| compound | space group | method | ε′(633 nm) | imaginary relative permittivity (2nk) at 633 nm |
|---|---|---|---|---|
| Ca2Pd12P7 | P-3 | r²SCAN | -3.8 | 16 |
| hexagonal Au₂La₃Mg₃Pd | P6̄2m | r²SCAN | -7.1 | 14 |
| orthorhombic Ca₂Ga₅Pd₄ | Fmmm | r²SCAN | -5.8 | 13 |
| cubic erbium trialuminide | Pm3̄m | r²SCAN | 6.7 | 35 |
| tetragonal PtRuY₂ | P4/mmm | r²SCAN | -1.5 | 11 |
| hexagonal Ba₂Si₆Sr | P6/mmm | r²SCAN | -5.0 | 4.5 |
| monoclinic Al₃Pt₂Y | C2/m | r²SCAN | -9.5 | 12 |
| tetragonal MoPtTi₂ | P4/mmm | r²SCAN | -9.3 | 39 |
| tetragonal Al₃AuGa₄La₂ | P4̄m2 | r²SCAN | -3.0 | 32 |
| tetragonal Ag₄Ca₂InSn₃ | P4̄m2 | r²SCAN | -6.6 | 9.9 |
| orthorhombic In₃Mg₃Zn | Cmmm | r²SCAN | -21 | 14 |
| tetragonal Ga₃RhSr | I4mm | r²SCAN | -15 | 13 |